cubic NaAg3HfS4 [P-43m, cubic], Ag_S^{0} defect, supercell size: 36 atoms by SCAN+rVV10 -> net spin magnetization integrated over the cell 0.996 μ_B, maximum site-projected spin moment 0.196 μ_B
chalcopyrite copper gallium sulfide, Ge_Ga defect, sublattice concentration 1/8 by optB86b-vdW (remark: doubtful) -> net spin magnetization integrated over the cell 0.109 μ_B, maximum site-projected spin moment 0.017 μ_B